Computed values

compound  case  functional  remark  principal ¹⁰⁵Pd hyperfine value (smallest in size) [MHz]  principal ¹⁰⁵Pd hyperfine value (middle in size) [MHz]  principal ¹⁰⁵Pd hyperfine value (largest in size) [MHz]  core-polarization part of the isotropic ¹⁰⁵Pd hyperfine coupling [MHz]
wurtzite ZnO  point defect Pd(Zn), charge -1, spin 1/2, about Cs symmetry, nucleus: Pd with 3 O at 2.10 to 2.31 Å, part of the defect and with the most spin  hybrid DFT (HSE06)  transition-metal guests' couplings missed their lab check; the orbital term is left out, and may be large  -36.4  46.3  -98.2  22.3